First-principles data

Within r2SCAN+rVV10, an isolated Mo adatom on 2 ML of pseudomorphic Pt on Ru(0001) (remark: functionals disagree on its spin; the added element's arrangement is assumed) is found to have a hcp-hollow energy minus fcc-hollow energy of 0.043 eV.